compound	case	theory	remark	result
bare Ru(0001) surface	H2O adsorbed on a full inhibitor layer of butanoic acid (bound by nPrCOOH → C4H7O2* + ½ H2; 6.3 per nm²), A = 1.57 nm², P = 10 Pa	transition-state theory on rev-vdW-DF2//r²SCAN+rVV10	r2SCAN+rVV10 missed its lab check on layers' densities and losses; includes a rearrangement of the surface	log10 θ_mol,eq (fractional, non-reactive) at 250 °C -5.9
bare TiN(100) slab	iodoethane adsorbed, A = 1.16 nm², P = 10 Pa	transition-state theory on r²SCAN+rVV10	not checked against measurements	log10 θ_mol,eq (fractional, non-reactive) at 250 °C -6.0
bare Cu(111) surface	hydridodimethylaluminium adsorbed on a full inhibitor layer of aniline (bound by aniline → C6H6N* + ½ H2; 5.4 per nm²), A = 1.48 nm², P = 10 Pa	transition-state theory on r²SCAN+rVV10	not checked against measurements; with estimated vibrations	log10 θ_mol,eq (fractional, non-reactive) at 250 °C -8.3
bare W(110) surface	methoxo(methyl)bis(methylcyclopentadienyl)hafnium adsorbed on a full inhibitor layer of butanethiol (bound by BuSH → C4H9S* + ½ H2; 6.1 per nm²), A = 1.48 nm², P = 10 Pa	transition-state theory on rev-vdW-DF2//r²SCAN+rVV10	not checked against measurements; with estimated vibrations	log10 θ_mol,eq (fractional, non-reactive) at 250 °C -11.0
aminated monoclinic HfO2(001), with 3.8 bridging NH2 and 3.8 bridging OH per nm²	MoO2Cl2 adsorbed on a full inhibitor layer of aniline (bound by aniline + NH2* → C6H6N* + NH3; 3.8 per nm²), less one molecule per cell,, 1.06 nm² cell, gas at 10 Pa	transition-state theory on rev-vdW-DF2//r²SCAN+rVV10	not checked against measurements; the slab has a lower form; with estimated vibrations	log10 θ_mol,eq (fractional, non-reactive) at 400 °C -6.1
amorphous SiO2 surface bearing 4.1 OH groups per nm²	bis(ethylcyclopentadienyl)ruthenium adsorbed on a full inhibitor layer of (dimethylamino)dimethyl(3,3,3-trifluoropropyl)silane (bound by SiMe2(C2H4CF3)(NMe2) + H* → SiC5H10F3* + C2H7N; 2.1 per nm²), A = 1.45 nm², P = 10 Pa	transition-state theory on r²SCAN+rVV10	not checked against measurements; one patch of a glass that a learned potential made; the slab has a lower form; with estimated vibrations	log10 θ_mol,eq (fractional, non-reactive) at 250 °C -7.4
hydroxylated hexagonal La2O3(0001) (10.0 OH/nm²)	bis(ethylcyclopentadienyl)ruthenium adsorbed, A = 1.20 nm², P = 10 Pa	transition-state theory on optB88-vdW//r²SCAN+rVV10	not checked against measurements; the slab has a lower form; the surface has many forms, and lower ones may exist	log10 θ_mol,eq (fractional, non-reactive) at 250 °C -4.1